DFT results

crystal & space group & system & functional & remark & result \\
\hline
1T-TiSe2 & #164 & - & r²SCAN+D3(BJ) & - & density of electronic states g(E) within roughly 0.4 eV on either side of the Fermi level 0.290 states/eV per atom \\
Mo2Hf2C3Si & #156 & phosphorus-on-carbon substitution (site 1 of 6), with 16.7% phosphorus & r2SCAN meta-GGA & - & density of electronic states g(E) within roughly 0.4 eV on either side of the Fermi level 0.421 states/eV per atom \\
Ir3TbB2 & #191 & sulfur-on-boron substitution, 1 of 12 replaced & r2SCAN meta-GGA & - & density of electronic states g(E) within roughly 0.4 eV on either side of the Fermi level 0.382 states/eV per atom; spin polarization near the Fermi level -20.36 %; net spin magnetic moment per cell 35.96 μB; largest atomic spin magnetic moment 5.835 μB \\
Ga4Ag6Ca & #187 & gold-on-silver substitution (10-fold site), 1 of 18 replaced & DFT (PBEsol) & - & density of electronic states g(E) within roughly 0.4 eV on either side of the Fermi level 0.358 states/eV per atom \\
ordered Ba0.5Ca0.5Au & #123 & strontium-on-barium substitution, 1 of 8 replaced & DFT (PBEsol) & - & density of electronic states g(E) within roughly 0.4 eV on either side of the Fermi level 0.631 states/eV per atom \\
RhIrBaB2 & #119 & phosphorus-on-boron substitution, 1 of 10 replaced & r²SCAN+SOC & - & density of electronic states g(E) within roughly 0.4 eV on either side of the Fermi level 0.278 states/eV per atom \\
delta-WN & - & lanthanum-on-tungsten substitution, with 12.5% lanthanum & optPBE-vdW & - & density of electronic states g(E) within roughly 0.4 eV on either side of the Fermi level 0.445 states/eV per atom \\
Ta2NbWS8 & P-6m2 & neutral S vacancy (site 3 of 4), 36-atom cell & rVV10 & - & density of electronic states g(E) within roughly 0.4 eV on either side of the Fermi level 0.485 states/eV per atom \\
La2Rh3NiAs4 & P-4m2 & Ge substituting for As (site 3 of 3), 12.5% Ge & HSE06 hybrid DFT & doubtful: differences from other cells or methods may come from unequal k-meshes, smearings or other settings & density of electronic states g(E) within roughly 0.4 eV on either side of the Fermi level 0.411 states/eV per atom \\
PdNb2 & #69 & - & DFT-LDA & - & density of electronic states g(E) within roughly 0.4 eV on either side of the Fermi level 0.766 states/eV per atom \\
SnAl4Pt3La2 & #115 & - & DFT (PBEsol) & - & density of electronic states g(E) within roughly 0.4 eV on either side of the Fermi level 0.597 states/eV per atom \\
CaSr2Ba8 & #2 & neutral vacant barium site (next to 7 Ba and 1 Sr), 33-atom supercell & HISS & - & density of electronic states g(E) within roughly 0.4 eV on either side of the Fermi level 1.310 states/eV per atom \\